Simulation summary

At the rVV10 level, 1T-VTe2 (space group P-3m1) (-4.5% biaxial strain in the (0001) plane, other dimensions held) shows a net moment of 0.3 μB/atom.

At the r2SCAN-L level, orthorhombic IrV5 (space group Cmmm) shows an energy of formation of -0.3 eV/atom.

According to PBEsol, Fe2Pd3Cu (space group P4/mmm) (on the lattice of Fe2Pd3Au) has a density of states within about 0.2 eV of the Fermi level of 0.693 states/eV per atom, a spin polarisation near the Fermi level of -50.55 % and a largest spin moment on one atom of 3.059 μB.

At the r2SCAN+D3(BJ) level, monoclinic Ba2F8Si (space group C2/m) (remark: doubtful) shows a hole mass (harmonic mean over directions) of 2.708 m_e.